{"compound": "SrTiO₃ (perovskite, 8 f.u. cell, 7 Ba in place of Sr)", "system": "stress-free R3m structure, one SQS configuration", "method": "DD-PBE0 on r2SCAN+rVV10 geometries", "remark": "not checked against measurements", "theoretical band gap [eV]": 3.8}
{"compound": "cyclo[CH(SiCl₃)CHCHCHCH]* ⟶ (Cp)* + SiCl₃* on NiSi(111) with mixed Ni/Si termination", "method": "rev-vdW-DF2", "remark": "not checked against measurements", "reaction energy (each species adsorbed separately) [eV]": -0.76}
{"compound": "OH/H-terminated Si(100)-(2×1) (one of each per dimer, all OH on the same side of the dimer row)", "system": "band of the umbrella of CH3 bonded to C (mixed with the wag of CH2 bonded to C and N; 3 modes per cell) at the reacting site after the step O-H* + Hf(NEtMe)4 → O-Hf(NEtMe)3* + HNEtMe, cell covering 1.2 square nanometres", "method": "rev-vdW-DF2", "remark": "not checked against measurements; the product may have lower forms", "infrared intensity (per cell, field normal to the surface) [km/mol]": 6.3}
{"compound": "monoclinic hafnium oxide", "system": "Hf-site Bi, in the q = +1 charge state", "method": "r²SCAN", "remark": "such values missed their lab check", "initial-state O 1s binding-energy shift from the perfect crystal (one atom 2.1 Å from the defect's centre, the lower in value of 2 sorts there) [eV]": 0.76, "initial-state O 1s binding-energy shift from the perfect crystal (mean over 2 atoms 2.1 Å from the defect's centre, the higher in value of 2 sorts there) [eV]": 0.85, "initial-state O 1s binding-energy shift from the perfect crystal (mean over 3 atoms 2.2 Å from the defect's centre) [eV]": 0.64, "initial-state O 1s binding-energy shift from the perfect crystal (one atom 2.3 Å from the defect's centre) [eV]": 0.40, "initial-state O 1s binding-energy shift from the perfect crystal (one atom 3.6 Å from the defect's centre) [eV]": 0.20, "initial-state O 1s binding-energy shift from the perfect crystal (one atom 4.4 Å from the defect's centre) [eV]": 0.27}
{"compound": "low-density amorphous InGaZnO₄ (5.24 g/cm³)", "system": "metal with a share of the trapped electrons at interstitial H (charge -1; with two electrons trapped on metals)", "method": "LAK ΔSCF on r2SCAN geometries", "remark": "not checked against measurements; a learned potential made the glass; most sites include a lasting rearrangement of the glass; most sites are probably less stable than at charge +1", "scatter (1σ) of the core-level Ga 2p binding-energy shift (over 10 sites where that is Ga) [eV]": 0.19}
{"compound": "the gas-phase reaction CH2F2 → CH2F + F", "method": "PBE0-D3(BJ)", "bond dissociation enthalpy at 298 K [kJ/mol]": 485.0, "reaction entropy at 298 K and 1 bar [J/(mol K)]": 143}
{"compound": "gaseous CoF(NH2)", "system": "name: amidofluorocobalt", "method": "ωB97M-V//ωB97X-D3(BJ)", "change in the anion's energy on relaxing from the neutral's geometry [eV]": -0.08}
{"compound": "reaction N2H4* → 2 NH2* on Ru(0001) precovered with 1.9 (EtCp) per nm²", "system": "1.59 nm² of surface per periodic cell", "method": "optB88-vdW//rev-vdW-DF2", "remark": "the same calculation in rev-vdW-DF2 missed its lab check on clean surfaces' barriers; the clean surface's cell may differ in width", "energy of the transition state less that on the clean surface, both relative to the gas [eV]": 0.56}